Computed values

Li8HfO6 (space group R-3), +1.2% equibiaxial strain in (0001)
functional: r2SCAN meta-GGA
mean electron effective mass: 1.54 m_e